First-principles data

When FeSe (P4/nmm) (on the lattice of FeTe) is calculated with rVV10, the mean distance to the nearest neighbour is 2.328 Å and the mean distance from the Se site to its 4 nearest neighbours is 2.328 Å. When trigonal titanium diselenide (P-3m1) (on the lattice of TiS2) is calculated with PBE+D3(BJ), the mean distance to the nearest neighbour is 2.490 Å and the mean distance from the Se site to its 3 nearest neighbours is 2.490 Å. When hexagonal Ti3V2Ge3 (P63/mcm) (+1.6% uniaxial strain along [0001], other dimensions held) is calculated with DFT-r2SCAN, the mean distance to the nearest neighbour is 2.560 Å, the shortest distance from V to its first shell of neighbours is 2.556 Å and the longest distance from V to its first shell of neighbours is 2.620 Å. When trigonal In4Te2SeS (P3m1) is calculated with PBE+D3(BJ), the mean distance to the nearest neighbour is 2.727 Å, the lattice constant a is 4.145 Å, the lattice constant c is 16.99 Å and the mean distance from the In site to its 4 nearest neighbours is 2.748 Å. We ran DFT-r2SCAN on Zr6CN3 (R3) (-4.5% biaxial strain in the (0001) plane, other dimensions held) and found that its mean distance to the nearest neighbour is 2.209 Å, its shortest distance from Zr to its first shell of neighbours is 2.204 Å and its longest distance from Zr to its first shell of neighbours is 2.264 Å. When FeNbAs2Cl2 (P-6m2) (+2% biaxial strain in the (0001) plane, other dimensions held) is calculated with PBE+D3(BJ), the mean distance to the nearest neighbour is 2.472 Å, the shortest distance from As to its first shell of neighbours is 2.409 Å and the longest distance from As to its first shell of neighbours is 2.409 Å. We ran DFT-PBE on orthorhombic zirconium orthosilicate (Cmmm) (on the lattice of GeSiO4) and found that its mean distance to the nearest neighbour is 1.760 Å and its mean distance from the Zr site to its 6 nearest neighbours is 1.980 Å. When monoclinic In2Al2As2SbP (Pm) (+2% biaxial strain in the (100) plane, other dimensions held) is calculated with DFT-PBE, the mean distance to the nearest neighbour is 2.556 Å, the shortest distance from P to its first shell of neighbours is 2.442 Å and the longest distance from P to its first shell of neighbours is 2.671 Å.